First-principles data

LAK gives NbHfCN (P3m1) a N(E) within ~0.4 eV of E_F of 0.306 states/eV per atom. BLYP predicts that v_In^{0} in InRh4TiMg2 (P4/mmm) (32-atom supercell) has a N(E) within ~0.4 eV of E_F of 0.411 states/eV per atom.